Simulation summary

Crystal & System & Theory & Remark & Result \\
\hline
one Si atom on free-standing h-BN monolayer with a V$_4$ pore (one N plus three neighbours removed) whose 6 rim atoms each bond one H & transition-state structure for through-plane transport & r²SCAN+rVV10 & within the noise & frozen-sheet harmonic wavenumber, 3rd highest guest mode, signed (negative for imaginary) -93 1/cm \\
one O atom on free-standing monolayer h-BN with a single B vacancy whose 3 rim atoms are replaced by O & at the transition state for passing through & r²SCAN+rVV10 & bonds of the sheet break open; changing places with one of the sheet's atoms may be far easier & harmonic wavenumber ν̃ of the highest-frequency guest mode (rigid membrane) 1116 1/cm; harmonic frequency of the adsorbate's 2nd highest mode (frozen substrate) 592 1/cm; 3rd highest guest harmonic frequency in the rigid-membrane approximation 109 1/cm \\
one F atom on free-standing graphene with a divacancy rebuilt as three pentagons and three heptagons & transition-state structure for through-plane transport & r²SCAN+rVV10 & bonds of the sheet break open & harmonic wavenumber ν̃ of the highest-frequency guest mode (rigid membrane) 870 1/cm; harmonic frequency of the adsorbate's 2nd highest mode (frozen substrate) 592 1/cm; frozen-sheet harmonic wavenumber, 3rd highest guest mode, signed (negative for imaginary) -246 1/cm \\
one Br atom on free-standing graphene with a divacancy rebuilt as three pentagons and three heptagons & where it lands & r²SCAN+rVV10 & - & harmonic wavenumber ν̃ of the highest-frequency guest mode (rigid membrane) 157 1/cm \\
one Se atom on a free-standing hexagonal BN monolayer with one N atom and its three nearest neighbours removed and the 6 atoms at the pore edge replaced by O & transition-state structure for through-plane transport & r²SCAN+rVV10 & within the noise & frozen-sheet harmonic wavenumber, 3rd highest guest mode, signed (negative for imaginary) -73 1/cm \\
one Ar atom on free-standing monolayer 1H-WSe$_2$ with a double Se vacancy spanning both faces at minimum separation & transition-state structure for through-plane transport & r²SCAN+rVV10 & bonds of the sheet break open; new bonds form within the sheet & harmonic wavenumber ν̃ of the highest-frequency guest mode (rigid membrane) 215 1/cm; harmonic frequency of the adsorbate's 2nd highest mode (frozen substrate) 192 1/cm \\